crystal & symmetry & theory & result \\
\hline
hexagonal Ba2 Ni3 O9 Rb2 & P$\bar{6}$m2, hexagonal & r²SCAN+U & magnetic moment 0.0 μB/atom \\
tetragonal Al1 Co3 Ir4 (112) surface & P4/mmm, tetragonal & r2SCAN & E$_{ad}$ (intact H$_{2}$O, r2SCAN) -0.50 eV \\
monoclinic Ba2 La1 Pd4 Y1 & P2/c, monoclinic & r2SCAN & magnetic moment 0.0 μB/atom \\
cubic Cu1 Ni1 Sn1 Zn1 & F$\bar{4}$3m, cubic & r2SCAN & shear modulus 26 GPa; Young's modulus 74 GPa \\